{"formula": "Ru/o-Hf0.5Zr0.5O2/Ru stack in short circuit ((111)-oriented Pca2_1 film, (0001)-oriented metal)", "case": "6 cation planes thick, ordered alloy, hcp Ru strained to fit the film, abrupt single-domain model, polarization counted from cubic fluorite, with Sr in place of all the outermost cations and 1 O removed for each outermost cation at its top interface, polarized toward the top interface", "xc": "RPBE on r²SCAN+rVV10 geometries", "remark": "not checked against measurements; rough, as the potential in the film isn't linear", "ΔΦBn (top interface, vs. stoichiometric interface) [eV]": 0.70}
{"formula": "Mo/o-Hf0.5Zr0.5O2/Mo stack in short circuit ((001)-oriented Pca2_1 film, (110)-oriented metal)", "case": "single-domain ordered alloy 8 cation planes thick, atomically sharp interfaces, body-centered cubic molybdenum strained to the film, top contact with scandium replacing every outermost cation and 1/2 oxygen removed per replaced cation, polarization measured from cubic fluorite and directed toward that contact", "xc": "RPBE on r²SCAN+rVV10 geometries", "remark": "not checked against measurements; the film became distorted at an interface", "ΔΦBn (top interface, vs. stoichiometric interface) [eV]": -0.63}
{"formula": "a shorted capacitor of polar (Pca21) HfO2 (111) between Ru(0001) electrodes", "case": "6 cation planes thick, hcp Ru strained to fit the film, abrupt single-domain model, polarization counted from cubic fluorite, with 1/2 F added for each outermost cation at its top interface, polarized away from the top interface", "xc": "PBEsol on r²SCAN+rVV10 geometries", "remark": "not checked against measurements", "ΔΦBn (top interface, vs. stoichiometric interface) [eV]": 0.46}
{"formula": "W/o-Hf0.5Zr0.5O2/W stack in short circuit ((001)-oriented Pca2_1 film, (110)-oriented metal)", "case": "8 cation planes thick, ordered alloy, bcc W strained to fit the film, abrupt single-domain model, polarization counted from cubic fluorite, with Sr in place of all the outermost cations and 1 O removed for each outermost cation at its top interface, polarized away from the top interface", "xc": "PBEsol on r²SCAN+rVV10 geometries", "remark": "not checked against measurements", "ΔΦBn (top interface, vs. stoichiometric interface) [eV]": -0.46}
{"formula": "short-circuited RuO2(100)/Hf0.5Zr0.5O2(001)/RuO2(100) capacitor with a polar Pca2_1 film and O-terminated electrodes", "case": "8 cation planes thick, ordered alloy, rutile RuO2 strained to fit the film, abrupt single-domain model, polarization counted from cubic fluorite, with 1 O removed for each outermost cation at its top interface, polarized away from the top interface", "xc": "TASK on r²SCAN+rVV10 geometries", "remark": "not checked against measurements; an electrode reconstructed; sensitive to spin; sensitive to spin in the reference capacitor; the reference film became distorted at an interface", "ΔΦBn (top interface, vs. stoichiometric interface) [eV]": -1.70}
{"formula": "a shorted capacitor of polar (Pca21) Hf0.5Zr0.5O2 (111) between Ir(111) electrodes", "case": "6 cation planes thick, ordered alloy, fcc Ir strained to fit the film, abrupt single-domain model, polarization counted from cubic fluorite, with 1/2 F added for each outermost cation at its top interface, polarized toward the top interface", "xc": "RPBE on r²SCAN+rVV10 geometries", "remark": "not checked against measurements", "ΔΦBn (top interface, vs. stoichiometric interface) [eV]": 0.18}
{"formula": "ferroelectric orthorhombic (Pca2_1) Hf0.5Zr0.5O2(111) sandwiched between short-circuited Pt(111) electrodes", "case": "6 cation planes thick, ordered alloy, fcc Pt strained to fit the film, abrupt single-domain model, polarization counted from cubic fluorite, with Nb in place of all the outermost cations and 1/2 O added for each outermost cation at its top interface, polarized toward the top interface", "xc": "TASK on r²SCAN+rVV10 geometries", "remark": "not checked against measurements; an electrode reconstructed; rough, as the potential in the film isn't linear; the film became distorted at an interface; an electrode reconstructed in the reference capacitor", "ΔΦBn (top interface, vs. stoichiometric interface) [eV]": -0.49}